First-principles data

| Formula | Symmetry | System | Functional | Remark | Result |
|---|---|---|---|---|---|
| ordered Hf0.5Zr0.5O2 | Pc | pair made of Ta replacing Hf and a native O interstitial, ordered phase of the alloy, minimum-energy defect configuration at each q | HSE06 | not checked against measurements | ΔV_rel (q = -2, E_F = E_V) 5.7 Å³; Ω_rel for q = -2 with E_F at the conduction-band minimum 2.2 Å³ |
| Zr | P63/mmc | pure shear stress on the (0001) plane in the [1-100] direction | r²SCAN | - | strain energy at 17.5% shear strain 61.0 meV/atom; strain energy at 19.2% shear strain 70.7 meV/atom; strain energy at 21% shear strain 79.8 meV/atom |
| sinoite (N2OSi2) | - | Ni replacing Si, total spin moment of 4 μB in the 0 charge state and 3 μB in the -1 charge state | HSE06 | the spin is unsure; such barriers missed their lab check, and real ones can be far lower | E_b (Marcus), hole capture, q = -1 0.04 eV |
| reaction Ni(CH2CHCH2)2(g) + 14/15 Si3H8(g) → NiSi2(s) + 4/5 SiH3CH2CHCH2(g) + 9/5 C2H4(g) + 29/15 H2(g) | - | - | ωB97M(2) with measured sublimation enthalpies and rev-vdW-DF2's formation energy of the solid | the same calculation in ωB97M-V missed its lab check | enthalpy change of the reaction at 298 K -1.33 eV |
| free-standing (001) slab of monoclinic (P21/c) HfO2 with 6 cation layers | - | 2×1 surface cell, unpassivated surfaces, 1 La_Hf and 1 F_O co-doping per 53 Å² supercell, dopants in the central layers of the slab | PBEsol on r2SCAN+rVV10 geometries | not checked against measurements | La solution energy with hexagonal La2O3 and HF as sources and monoclinic HfO2 and H2O as sinks 0.196 eV per La; absolute change in vacuum-level offset upon doping 0.31 eV |
| reaction Rh(EtCp)(cod)* → Rh(cod)* + (EtCp)* on Rh(111) precovered with 7.6 O per nm² | - | 1.57 nm² cell, cod: 1,5-cyclooctadiene | harmonic transition-state theory on RPBE//rev-vdW-DF2 | includes a transfer of charge that depends on the cell, and is probably overstated; the layer has a lower arrangement that the search missed; the layer rearranges into a higher form than its reference, and a lower one may exist; the search may have missed a lower arrangement of the layer; the saddle is mainly another motion than the bond's breaking; may be too fast, as any rise to the separated fragments isn't counted; the reactant is unbound in this method, so this means little | log10 of the forward rate coefficient in s⁻¹ at 200 °C -8.9; log10 of the forward rate coefficient in s⁻¹ at 300 °C -5.3; log10 of the forward rate coefficient in s⁻¹ at 400 °C -2.7 |
| AsGa | - | pair made of O replacing As and Si replacing As, charge -1, spin 1/2, about C1 symmetry, nucleus: Ga with 4 As at 2.44 to 2.46 Å, 4.03 Å from the atom with the most spin | DD-PBE0 on HSE06 geometries | this charge is never the stable one | net spin within the atom's Voronoi cell 0.025 electrons |
| transformation of HF plus Si(OH)3(PH2) into SiF(OH)3 plus PH3 under aqueous conditions | - | non-ionized species at 1 mol·L⁻¹ in pure water, solvent not modeled explicitly | r2SCAN-D4/SMD//B3LYP-D4 | checked against only a few measurements; the continuum hydrates HF too weakly | ΔG of reaction (25 °C) -130.3 kJ/mol |
| monoclinic (P21/c) Hf0.25Zr0.75O2 with Ga on 12.5% of the cation sites and compensating vacancies on 3.12% of the O sites | - | stress-free, one quasi-random Zr21Hf7Ga4O62 cell | r2SCAN+rVV10 | - | mean net Bader charge of Ga 2.01 e; mean net Bader charge of Zr 2.67 e; mean net Bader charge of Hf 2.72 e; mean net Bader charge of O -1.34 e |
| reaction Ni(iPr-dad)2* → Ni(CH3CH(CH3)NCHCHNC(CH3)CH3)(iPr-dad)* + H* on Al/Ni-terminated NiAl(110) precovered with 0.6 iPr-dad per nm² | - | 1.64 nm² cell, iPr-dad: 1,4-diisopropyl-1,4-diazabutadiene | RPBE//rev-vdW-DF2 | any barrier to entering the layer is left out | apparent activation energy relative to the gas-phase reactant 2.11 eV |
| cubic SZn | - | Ru replacing Zn | r2SCAN with HSE06 band edges | - | zero-phonon energy for electron capture at a centre of charge +1 1.91 eV; Franck-Condon shift d_FC for capture of an electron by a center of charge +1 0.36 eV; ⟨ħω⟩ (e⁻ capture, initial q = +1) 29 meV; lower bound to the Huang-Rhys S factor for electron capture at a centre in charge state +1 12.5; classical energy barrier to non-radiative electron capture by the defect in charge state +1 1.67 eV; photoluminescence linewidth at room temperature for recombination of a conduction-band electron with the defect in charge state +1 0.34 eV |
| gaseous ZrO2 | - | name: zirconium dioxide | binary-encounter-Bethe (BEB) theory on G0W0 levels//ωB97X-D3(BJ) | not checked against measurements | total electron-impact ionization cross section at the peak 9.28 Å²; peak position of the electron-impact ionization cross section 80 eV |
| Ga2O3 in the amorphous phase | - | O atom (bonded to 3 Ga at 1.81 to 2.19 Å), non-defective cell, melt-quench realization 6 | r²SCAN | such values missed their lab check; a learned potential made the glass | ¹⁷O quadrupolar coupling constant C_Q 5.63 MHz; EFG asymmetry parameter η 0.47 |
| bare Ir(111) | - | band of the rock of GeH3 bonded to Ir (mixed with the bend of IrH bonded to 9 Ir; 2 modes per cell) at the reacting site after the step GeH4 → GeH3* + H*, 1.0 nm² cell | r2SCAN+rVV10 | such values missed their lab check in r2SCAN+rVV10; the product may have lower forms | intensity-weighted average harmonic wavenumber 466 cm-1; harmonic wavenumber after deuteration (H → D) 335 cm-1 |
| initially clean Ge(100)-p(2×2) (asymmetric dimers) with 0.8 HCl/nm² added | - | recoil ejection of Cl from the surface, 1.28 nm² slab at 0 K, outermost Cl launched along the outward normal, 1 bond to substrate Ge | HSE06 on r2SCAN geometries | the same calculation in r2SCAN missed its lab check on differences between elements' cohesive energies | energy to remove a neutral Cl atom to infinity without relaxation 3.66 eV |
| the aqueous cleavage of the Si-N bond of Si(NH2)2(OH)-NHSiH3 (a cluster model of silicon nitride) by HF | - | 4 further explicit waters, etchant at 1 mol/L, associative path | ωB97M-V/SMD//B3LYP-D4 | this method missed its lab check | relative electronic energy of intermediate 3 (adduct, separated reactants as zero) -86.4 kJ/mol; ΔE_elec of TS4 (Si–N cleavage) vs. separated reactants -67.5 kJ/mol; electronic energy change from the isolated reactants to the product complex -142.6 kJ/mol |
| Cl transfer to the surface (WOCl4* → WOCl3* + Cl*) on the Si-terminated (112) slab of tetragonal WSi2 with a preadsorbed O layer of 12.1 atoms nm⁻² | - | periodic surface cell of 1.24 square nanometres | optB88-vdW//rev-vdW-DF2 | the same calculation in rev-vdW-DF2 missed its lab check on clean surfaces' barriers; the barrier may be far too high, as the path may not begin at the reactant's lowest pose; the surface itself rearranges; the layer rearranges into a higher form than its reference, and a lower one may exist; may include a further rebuilding of the surface; a lower path, on which other bonds change too, may exist; it binds differently on the clean surface; the clean surface's value is doubtful | change in transition-state energy from the clean surface, with both energies relative to the gas 2.17 eV |
| amorphous In-Ga-Zn oxide (In:Ga:Zn = 2:1:2) | - | O atom (bonded to 2 In, 1 Ga and 1 Zn; 3.06 Å from the defect) at an O vacancy with one H 2.2 Å away (charge -1; as H on metal; the missing O was bonded to 3 In and 1 Ga; the metals nearest to the vacant site are Ga at 1.6 Å, In at 2.2 Å, In at 2.5 Å, In at 2.5 Å and Ga at 3.4 Å) | LAK on r2SCAN geometries | such values missed their lab check; a learned potential made the glass; it may ionize in a larger cell; metals trap two of the electrons, and in HSE06 such forms are almost never as stable as charge +1 | ¹⁷O quadrupolar coupling constant C_Q 2.71 MHz |
| (101) face of α-cristobalite SiO2 bearing 2.4 –OSi(CH3)3 and 2.4 –OH groups per square nanometer | - | loss peak (mostly the antisymmetric C-H stretch of CH3 bonded to Si) in the infrared difference spectrum (after less before, reacting groups only, field normal to the surface, 20 cm-1 line width) of the step O-H* + SiMe3(NMe2) → O-SiMe3* + HNMe2, slab model with a cell area of 1.6 nm² | r2SCAN+rVV10 | such values missed their lab check in r2SCAN+rVV10; one of several forms of this termination; the product may have lower forms | harmonic frequency ω 3070 cm-1 |
| amorphous Si40O40N18C10H14 cell representing SiOCN with 11 at.% H | - | reaction Si-C + CH3OH → Si-OCH3 + H-C of one molecule with one Si-C bond, at one 1.86 Å bond picked as typical, with the attacked Si bonded to 2 O, 1 N and 1 C, and the leaving C to 2 H and 2 Si at angles of 109°, 110° and 112° to the bond, in the product | r2SCAN+rVV10 | the glass is a bond-switching model; other bonds change too | Si···C separation of the attacked centre and the leaving atom 3.01 Å; interatomic distance from the attacked Si center to the O of the reacting molecule 1.73 Å; O–H distance (O from the molecule, H the transferred atom) 2.46 Å; internuclear distance r from the migrating H to the leaving-group C 1.09 Å |
| short-circuited Mo(110)/Hf0.5Zr0.5O2(001)/Mo(110) capacitor with a polar Pca2_1 film | - | 8 cation planes thick, ordered alloy, bcc Mo strained to fit the film, abrupt single-domain model, polarization counted from cubic fluorite, with Sc in place of all the outermost cations and 1/2 O removed for each outermost cation at its top interface | RPBE on r2SCAN+rVV10 geometries | not checked against measurements; such voltages were far off in lab checks, mostly with the wrong sign | built-in bias from the top-minus-bottom electron barrier difference at zero electric displacement 0.23 V |
| bare TiN(100) | - | surface Ti atom (bonded to 5 N, and to Br of the adsorbate; level with the adsorbate-free surface's top heavy atom; one of 4 alike) beside intact adsorbed SiBr4, coverage 0.86 per nm² | PBEsol ΔSCF on r2SCAN+rVV10 geometries | its lab check passed, but had no case like this; partly dissociated, with a bond stretched by over 18%; at best metastable, as a reacted form is lower | Ti 2p3/2 binding energy shift relative to the substrate peak 0.15 eV |
| neighbouring Nb_Mo + C_S defect pair in a free-standing 2H-MoS2 monolayer | - | - | r2SCAN+rVV10 | - | favoured charge state q for E_F in the middle of the gap -1 e |
| interstitial O near the interface of orthorhombic HfO2(100) on amorphous SiO2 | - | 5.6 Å into the orthorhombic HfO2 from interface 2, bonded to 3 Hf + 1 O at charge 0, bonded to 3 Hf at charge -2 | HSE06 | one site in one model | integrated spin density in charge state -2 0.00 μB; nearest-neighbour distance of the O atom (O–Hf), q = -2 2.062 Å; intrinsic atomic orbital (IAO) partial charge of O in charge state -2 -0.75 e |